First-principles data

Calculations on Nb2CSi (space group P63/mmc, #194) with HSE06 yield an elastic constant C33 of 374.4 GPa, an elastic constant C44 of 209.1 GPa, a Poisson's ratio (Hill average) of 0.269, a longitudinal speed of sound in a polycrystal of 7.589 km/s, a transverse speed of sound in a polycrystal of 4.267 km/s and an elastic Debye temperature of 590.8 K.